Simulation summary

compound & symmetry & system & theory & volume [Å³ per atom] \\
\hline
WCo & Pmma & - & DFT-HSE06 & 12.7 \\
molybdenum(III) oxide & R$\bar{3}$c, no. 167 & under uniaxial strain of +1% in the [11$\bar{2}$0] direction & DFT-HSE06 & 10.3 \\
CsTlGeCl5Br & Imm2 & - & DFT-r2SCAN & 29.3 \\
Mo1 S4 Ti1 & R3m, no. 160 & - & rVV10 & 18.9 \\
Au1 Cl1 I1 K1 & Cm, no. 8 & - & DFT-PBEsol & 44.5 \\
Co3Ir3Ni2Si4 & I-42m & - & vdW-DF3-opt1 & 13.1 \\
ScY4N5 & I4/m & - & DFT-PBEsol & 13.7 \\
Ag1 Li1 Se1 & F$\bar{4}$3m, no. 216 & - & PET-OMAD-S (machine-learned potential) & 19.3 \\
Ba2IrZnN & P4/mmm & - & DFT (LDA) & 23.8 \\
Be1 Cd1 Hg1 Se3 & P3m1, no. 156 & - & DFT-r2SCAN & 25.0 \\
Mg3 S1 Se2 & Immm, no. 71 & under biaxial strain of +2% in the (001) plane & SOGGA11 & 20.0 \\
MnFeAl2 & Fm-3m & - & MS1 & 13.4 \\
Hf3 Si1 & Pm$\bar{3}$m, no. 221 & - & DFT-r2SCAN & 19.2 \\
Na2 O4 Pd3 & Immm, no. 71 & under uniaxial strain of -2% in the [001] direction & DFT-PBEsol & 12.0 \\
C3 Nb2 Ti2 & I4/mmm, no. 139 & - & PET-OMat-S (machine-learned potential) & 12.4 \\
In2AlN2As & P3m1 & - & DFT-PBEsol & 17.3 \\